First-principles data

| formula | space group | case | theory | remark | result |
|---|---|---|---|---|---|
| Fe₂LuC | P6₂22 | - | PBE | - | mean atomic volume 12.5 Å³ per atom |
| Sn₄InAgAu₂ | Pmn2₁ | pressurized to 0.5 GPa | r²SCAN | - | lattice parameter along the a axis 4.514 Å; b lattice parameter 11.20 Å; lattice parameter c 7.693 Å; theoretical density 9.325 g/cm^3; avg. NN distance rNN 2.819 Å; Ag-site bond length averaged over the 8 nearest neighbours 2.913 Å |
| AlInN₂ | P3m1 | +3% uniaxial deformation along [0001], cell otherwise fixed | r²SCAN | - | hole effective mass mh* harmonically averaged over directions 0.441 mₑ |
| dolomite-type SrB2SnO6 | R-3 | - | PBE | without LO-TO splitting | top zone-centre optical mode 1193 cm-1 |
| PtHfS₂Se₂ | P2/m | - | MACE-MPA-0+D3(BJ) (machine-learned potential) | - | B0 40 GPa |
| CoNi3Sn4 | P2/m | - | MACE-MPA-0 (machine-learned potential) | - | minimum optical phonon frequency ω_min at the Γ point (imaginary modes negative) 64.58 cm-1 |
| Sn₂S₃Se | Pm | +3% (100) biaxial strain, out-of-plane dimension fixed | LDA | doubtful | average electron effective mass 0.35 mₑ |
| Sn₃SeTe₂ | C2/m | - | r²SCAN | - | mean atomic volume 30.6 Å³ per atom |
| GaBNAs | P-6m2 | at 1 GPa | PBE+D3(BJ) | - | mean atomic volume 16.1 Å³ per atom |
| Ga₆ZnSiN₈ | Pm | - | GFN1-xTB (tight binding) | without LO-TO splitting | top zone-centre optical mode 788 cm-1 |
| HfSSe | P3m1 | ordered, space group P3m1, 50% unlike pairs | optB88-vdW | - | calculated bandgap 0.81 eV |
| SnCdSSe | Pmm2 | fixed PbSnSSe cell | PBE | - | avg. NN distance rNN 2.743 Å; Cd-site bond length averaged over the 6 nearest neighbours 3.077 Å |
| Tl3AsO3 | R3m | - | PBE | - | mean atomic volume 23.0 Å³ per atom |
| ReWS₄ | P6̄m2 | - | rSCAN | - | magnetic moment per atom 0.15 μB/atom |
| AlMn₆BSb | P6̄ | collinear AFM, moments changing sign from one (0001) plane to the next | SCAN | - | DOS within ~0.2 eV of EF 0.603 states/eV per atom; spin polarisation near the Fermi level -21.37 %; largest local spin magnetic moment μ_spin 3.495 μB |
| WSnO₅ | Pmc2₁ | +2% axial strain in the [001] direction | PBEsol | without LO-TO splitting | top zone-centre optical mode 1016 cm-1 |